Simulation summary

Formula; Symmetry; Case; Functional; Remark; Result; observed
trigonal Ba2O9Sn3Sr; P-3m1, #164; Cl dopant on an O site (4-fold site), 1 in 18; BLYP; doubtful: it includes the strain energy of another functional's geometry; substitution energy 1.73 eV; -
rhombohedral BiLaO3; R3c, #161; Pb dopant on a Bi site, 1 in 6; GGA-PBEsol; -; "length of lattice vector a 6.203 Å; c 14.94 Å; average nearest-neighbor distance at the 6-coordinate dopant site 2.388 Å; volume change per atom -0.286 %"; -
tetragonal Pb2Rh; I4/mcm, #140; (101) facet, 11.2 Å film; GGA-PBEsol; -; mean density of states in a window of roughly ±0.2 eV centred on E_F 0.671 states/eV per atom; -
monoclinic niobium tetrachloride (NbCl4); C2/m, #12; Br dopant on a Cl site (site 1 of 3), 1 in 24; PBE+D3(BJ); -; "length of lattice vector a 11.79 Å; lattice constant b 6.822 Å; c 8.196 Å; average nearest-neighbor distance at the 2-coordinate dopant site 2.669 Å; volume change per atom 0.889 %"; -
trigonal AlGaN2; P3m1, #156; (11-20) facet, 4.7 Å film; GGA-PBEsol; -; VBM depth below vacuum 5.51 eV; -
face-centered cubic cobalt; -; (111) facet, 8.1 Å film; PET-OMat-S (machine-learned potential); -; specific surface energy 2.06 J/m²; Co (Fm-3m): mean surface energy 1.95 J/m² (solid-vapour, near melting point)
orthorhombic AlInP2; Pmc21, #26; (110) facet, 10.4 Å film; GGA-PBEsol; -; CBM depth below vacuum 3.96 eV; -
Sc2Ge2S5; P-3m1; sheet, 2 layers; HSE; -; VBM depth below vacuum 6.22 eV; -
Cu3Au-type Cu3Pd; -; Pt dopant on a Pd site, 1 in 8; GGA-PBE; -; "length of lattice vector a 3.729 Å; average nearest-neighbor distance at the 12-coordinate dopant site 2.637 Å; volume change per atom 0.069 %"; -
hexagonal C2N2Nb3V; P-6m2, #187; (11-20) facet, 5.4 Å film; PET-MAD-S 1.6 (machine-learned potential); -; specific surface energy 1.88 J/m²; -
SeTeV; -; Ta dopant on a vanadium site in a sheet, 25% Ta; LDA; -; "vertical distance between the top and bottom atoms 3.372 Å; average nearest-neighbor distance at the 6-coordinate dopant site 2.640 Å; per-atom area change ΔA/A_0 2.290 %"; -
rocksalt sodium hydride; -; (110) facet, 11.9 Å film; r²SCAN; -; VBM depth below vacuum 4.30 eV; -
monoclinic AsNb2P; Pc, #7; -; LDA; -; theoretical highest occupied to lowest unoccupied eigenvalue gap 0.000 eV; -
bismuth telluride (Bi2Te3); -; two-dimensional (2D) nanosheet; r2SCAN+D4; -; VBM depth below vacuum 5.62 eV; -
monoclinic As4S3Se3; Cm, #8; two-dimensional (2D) nanosheet, 2 layers; PBE+D3(BJ); -; electron effective mass 0.15 mₑ; -
orthorhombic cesium strontium bromide (CsSrBr3); Pnma, #62; (100) facet, 8.4 Å film; rSCAN; -; VBM depth below vacuum 6.89 eV; -